Computed values

| compound | system | theory | remark | result |
|---|---|---|---|---|
| 2H-Se2W | phosphorus substituting for selenium adjacent to rhenium substituting for tungsten, 2H polytype, at the measured lattice, charge 0, atom: Se with 1 Re at 2.51 Å, 2 W at 2.52 to 2.53 Å and 1 P at 3.22 Å, 2.5 Å from the defect | r2SCAN ΔSCF | such values missed their lab check, which had only other elements | Se 3d core-level binding energy shift from the defect-free crystal 0.17 eV; initial-state contribution to the Se 3d core-level shift relative to the perfect crystal 0.21 eV; final-state contribution to the Se 3d core-level shift relative to the perfect crystal -0.04 eV |
| amorphous HfO2 on monolayer WSe2 | Se atom (bonded to 3 W at 2.52 to 2.53 Å; 3.0 Å from the defect's centre; 1.5 Å into the monolayer WSe2 from the interface) at an O dangling bond (backed by one Hf) (charge -1; 1.0 Å into the amorphous HfO2 from the interface) in a stack | r2SCAN ΔSCF on HSE06+D3(BJ) geometries | atoms' shifts narrowly missed their lab check; one small model of the interface | ΔBE (Se 3d, same atom, with defect minus without) -0.17 eV |